NaLiCa2Cl6 [R3, no. 146] / PET-OMat-S (machine-learned potential) / E_form: -2.32 eV/atom
Ba2CoCuN [P4/mmm] / DFT-r2SCAN / E_form: -0.24 eV/atom
CaCrO4 [Imma] / DFT-r2SCAN / E_form: -2.42 eV/atom; vs experiment: CaCrO4 (I41/amd): formation enthalpy = -1379 kJ/mol (298.15 K)
NaKIn2O2 [Cm, no. 8] / DFT-PBEsol / E_form: -1.10 eV/atom
Rb2TeAt6 [I4/m] / DFT-r2SCAN / E_form: -1.03 eV/atom
TiW2TaC4 [C2/m, no. 12] / WC (remark: doubtful: it includes the strain energy of another functional's geometry) / E_form: -0.45 eV/atom
Rh2CoSi [I4/mmm] / DFT-PBEsol / E_form: -0.44 eV/atom
Ca2PI [P3m1, no. 156] / DFT (LDA) / E_form: -1.60 eV/atom
VNi5 [C2/m] / DFT-r2SCAN / E_form: -0.13 eV/atom
RuIrNi2Al4 [Pmm2, no. 25] / TPSS (remark: doubtful: it includes the strain energy of another functional's geometry) / E_form: -0.75 eV/atom
NiPtCu6 [P4/nmm, no. 129] / SevenNet-0 (machine-learned potential) / E_form: -0.05 eV/atom
LaSnSbO6 [P-31c, no. 163] / LAK (remark: doubtful: it includes the strain energy of another functional's geometry) / E_form: -2.50 eV/atom
TaNi2B4 [Immm, no. 71] / DFT-PBEsol / E_form: -0.49 eV/atom
TiCrP8 [C2, no. 5] / DFT-r2SCAN (remark: doubtful) / E_form: -0.39 eV/atom
CaBiSe2F [P4/nmm, no. 129] / DFT-HSE06 / E_form: -1.82 eV/atom
TaNb5N6 [R3] / PET-OMat-S (machine-learned potential) / E_form: -0.73 eV/atom
MgZr3P [Pm-3m, no. 221] / MACE-MPA-0 (machine-learned potential) / E_form: -0.28 eV/atom
Zr2CdAl [P4/mmm, no. 123] / DFT-HSE06 / E_form: -0.35 eV/atom
C18H12N2Se2 [P-1, no. 2] / r2SCAN+D3(BJ) (remark: doubtful: it relaxed to a cell whose proportions differ from the given one's by over 8%) / E_form: 0.01 eV/atom
RhFeNi2O6 [R3, no. 146], 50% unlike-species pairs, R3 ordering / vdW-DF2 (remark: doubtful: it includes the strain energy of another functional's geometry) / E_form: -1.16 eV/atom
PbSiO3 [P2/c] / SCAN+rVV10 / E_form: -2.41 eV/atom; vs experiment: formation enthalpy = -273.83 kcal/mol, or -2.3749 eV/atom (alamosite)
MnRhPdGa [F-43m] / DFT-HSE06 (remark: doubtful: it includes the strain energy of another functional's geometry) / E_form: -0.81 eV/atom
V2RhCo [P4/mmm, no. 123] / optB88-vdW (remark: doubtful: it includes the strain energy of another functional's geometry) / E_form: -0.25 eV/atom
MgErCu2 [Fm-3m, no. 225] / PET-OMat-S (machine-learned potential) (remark: not the ground state) / E_form: -0.20 eV/atom